reaction MoCp(CO)2(NO)* → MoCp(CO)(NO)* + CO* on Mo(110) precovered with 1.7 (Cp) per nm², surface cell area 1.75 nm² / optB88-vdW//rev-vdW-DF2 (remark: the same calculation in rev-vdW-DF2 missed its lab check on clean surfaces' barriers; an adsorbed state may be short-lived; it may split as it lands) / barrier height from the adsorbed reactant to the transition state: 0.49 eV
O-transfer step from adsorbed CHCO to the Ru(0001) surface, CHCO* → CHC* + O* / r2SCAN+rVV10//rev-vdW-DF2 (remark: the same calculation in rev-vdW-DF2 missed its lab check) / barrier height from the adsorbed reactant to the transition state: 1.39 eV